crystal & symmetry & case & theory & remark & result \\
\hline
gaseous RuMeF2 & - & name: difluoro(methyl)ruthenium & G0W0@ωB97X-D3(BJ)//ωB97X-D3(BJ) & not checked against measurements & negative of the energy of occupied level 13 relative to vacuum, counted from the highest, degenerate levels grouped 15.6 eV; negative of the energy of occupied level 14 relative to vacuum, counted from the highest, degenerate levels grouped 16.0 eV; negative of the energy of occupied level 15 relative to vacuum, counted from the highest, degenerate levels grouped 16.1 eV; negative of the energy of occupied level 16 relative to vacuum, counted from the highest, degenerate levels grouped 16.6 eV; negative of the energy of occupied level 17 relative to vacuum, counted from the highest, degenerate levels grouped 22.7 eV; negative of the energy of occupied level 18 relative to vacuum, counted from the highest, degenerate levels grouped 34.9 eV \\
bulk CdTe (F-43m) in which 1.56% of the cadmium sites are occupied by sodium (impurity density 2.3×10²⁰ cm⁻³) & - & periodic array of neutral dopants, at the undoped r2SCAN+rVV10 lattice, no spin-orbit coupling & r2SCAN meta-GGA & not checked against measurements & penetration of the Fermi level into the valence band 0.076 eV; depth of the Fermi level below the CBM 1.300 eV \\
ZnSe (zinc selenide) & - & Fe$_{Zn}$ center, net spin 5 μB at charge +1 and 4 μB at charge 0 & r2SCAN meta-GGA & such energies were too low in their lab check & vertical emission energy for radiative electron capture at charge state +1 1.24 eV; vertical photoionization energy for electron emission from charge state 0 1.64 eV; vertical emission energy for radiative capture of a hole by the defect in charge state 0 0.23 eV; vertical photoionization energy for hole emission from charge state +1 0.63 eV \\
amorphous indium gallium oxide with an atomic In:Ga ratio of 3:1 & - & In atom (bonded to 5 O and 1 H; to 6 O without the defect; 2.12 Å from the defect) at an O vacancy holding one H (charge +1; as H on metal; the missing O was bonded to 4 In; nearest metals In at 2.2 Å, In at 2.3 Å, In at 2.3 Å, In at 2.4 Å and In at 3.6 Å) & r2SCAN meta-GGA & such values missed their lab check, which had only other elements; a learned potential made the glass; the sign means little, as η is near 1 & C_Q(¹¹⁵In) -245 MHz; quadrupolar asymmetry 0.91 \\
Ru(DMBD)(CO)$_3$/O$_3$/H$_2$ ABC-type thermal ALD process for Ru on Ru(10-15) & - & doses: 10 Pa for 2 s then 100 Pa for 10 s then 100 Pa for 10 s, with 5 s purges, dmbd: 2,3-dimethylbutadiene & a mean-field microkinetic model on optB88-vdW//rev-vdW-DF2 (worse than guessing on published processes) & this model missed its lab check; every site acts as a step edge in the model; the precursor already loosens a ligand as it lands; the model has no sink for the precursor's carbon, so any that stays limits growth; self-limited growth & net GPC (Ru, 200 °C) 3.9 atoms/nm²; net GPC (Ru, 300 °C) 5.6 atoms/nm²; net GPC (Ru, 400 °C) 4.6 atoms/nm² \\
CH3 adsorbed on Al-terminated γ-TiAl(110) precovered with 3.7 CH3CH(CH3)O per nm² & - & 1.37 nm² cell & r2SCAN+rVV10//rev-vdW-DF2 & the same calculation in rev-vdW-DF2 missed its lab check on clean surfaces; the search may have missed a lower arrangement of the layer; the slab's lower magnetic state isn't used & adsorption energy E$_{ads}$ (negative = bound) -1.79 eV; adsorption energy penalty vs. the clean surface (positive = weaker binding) -0.10 eV \\
ZrSi2 & Cmcm & free-standing 0.93 nm diameter [001] nanowire, 15 atoms per repeat, as Zr5Si10 & r2SCAN meta-GGA & not checked against measurements; partly reconstructed from the ideal cut; magnetic here, unlike the bulk, perhaps spuriously & energy per atom relative to the bulk crystal at 0 K 0.889 eV per atom; excess energy normalized by the nominal surface area at 0 K 1.99 J/m^2 \\
Zn (zinc) & P6$_3$/mmc & cleavage fracture on (11-20) planes, cut between atomic planes 1.30 Å apart & RPBE on rescaled r2SCAN geometries & not checked against measurements; may depend on the slab's thickness & Griffith work of fracture after relaxation in a 1×1 in-plane cell (both fracture surfaces together) 1.329 J/m^2 \\